{"compound": "trigonal Zn35VO36", "space_group": "P3m1", "system": "(10-10) face", "method": "r2SCAN", "E_surf [J/m2]": 1.08}
{"compound": "CaGdO2", "space_group": "R-3m", "system": "(10-14) surface", "method": "r2SCAN", "E_surf [J/m2]": 0.76}
{"compound": "ScCuZn", "space_group": "Amm2", "system": "(013) surface", "method": "r2SCAN", "E_surf [J/m2]": 1.63}
{"compound": "orthorhombic Mg2ZrIr3", "space_group": "Cmmm", "system": "(110) face", "method": "r2SCAN", "E_surf [J/m2]": 2.24}
{"compound": "tetragonal Mg2HgCdS4", "space_group": "I-42m", "system": "(001) face", "method": "r2SCAN", "E_surf [J/m2]": 0.71}
{"compound": "cubic CuAl5S8", "space_group": "F-43m", "system": "(100) face", "method": "r2SCAN", "E_surf [J/m2]": 0.44}
{"compound": "tetragonal Pr2ScSi2", "space_group": "P4/mbm", "system": "(310) face", "method": "r2SCAN", "E_surf [J/m2]": 1.23}
{"compound": "monoclinic Cu2CdSiTeS3", "space_group": "Cm", "system": "(001) face", "method": "r2SCAN", "E_surf [J/m2]": 0.31}
{"compound": "CuHg2Te3", "space_group": "Imm2", "system": "(112) surface", "method": "r2SCAN+rVV10", "E_surf [J/m2]": 0.39}
{"compound": "hexagonal Pd4PbSb3", "space_group": "P-6m2", "system": "(10-10) face", "method": "r2SCAN", "E_surf [J/m2]": 0.79}
{"compound": "tetragonal Hf5Se4", "space_group": "I4/m", "system": "(110) face", "method": "r2SCAN", "E_surf [J/m2]": 0.66}
{"compound": "NiPtO2", "space_group": "R-3m", "system": "(01-12) surface", "method": "r2SCAN", "E_surf [J/m2]": 1.04}
{"compound": "monoclinic Fe8Co2Si", "space_group": "C2/m", "system": "(40-3) face", "method": "r2SCAN", "E_surf [J/m2]": 2.45}
{"compound": "monoclinic Y15FeO16(O2)8", "space_group": "Cm", "system": "(010) face", "method": "r2SCAN", "E_surf [J/m2]": 1.27}
{"compound": "monoclinic HfPdGe", "space_group": "P21/m", "system": "(113) face", "method": "r2SCAN", "E_surf [J/m2]": 1.70}
{"compound": "cubic Hf3Ru4In", "space_group": "Im-3m", "system": "(110) face", "method": "r2SCAN", "E_surf [J/m2]": 2.37}